DFT results

With SevenNet-0+D3(BJ) (machine-learned potential), we obtain for Al2 Ga1 N4 Y1 (space group P4̄2m) a lowest zone-center optical phonon frequency (negative if imaginary) of 164.0 cm^-1. Calculations on zinc-blende HfC (+2.4% uniaxial strain along [111]) with PW91 yield a lowest zone-center optical phonon frequency (negative if imaginary) of 532.8 cm^-1. With AM05, we obtain for Al1 Nb1 O4 (space group Pnc2) (-2.25% biaxial strain in the (100) plane) a lowest zone-center optical phonon frequency (negative if imaginary) of 133.6 cm^-1. With MACE-MPA-0 (machine-learned potential), we obtain for Zr2GeSiS8 (space group Pmmm) a lowest zone-center optical phonon frequency (negative if imaginary) of -171.1 cm^-1. With PBE, we obtain for Nb1 P1 (space group I4₁md) (+1.5% biaxial strain in the (100) plane) a lowest zone-center optical phonon frequency (negative if imaginary) of 175.3 cm^-1. With vdW-DF-cx, we obtain for Cu2 S4 Ti1 Zn1 (space group I4̄2m) a lowest zone-center optical phonon frequency (negative if imaginary) of 54.07 cm^-1. With GFN1-xTB (tight binding), we obtain for Ge1 Si1 (space group P3m1) (-0.75% biaxial strain in the (0001) plane) a lowest zone-center optical phonon frequency (negative if imaginary) of 56.61 cm^-1. Calculations on Ge1 Si2 Sn1 (space group P4̄m2) (+1% biaxial strain in the (110) plane, other dimensions held) with GFN1-xTB (tight binding) yield a lowest zone-center optical phonon frequency (negative if imaginary) of 46.45 cm^-1.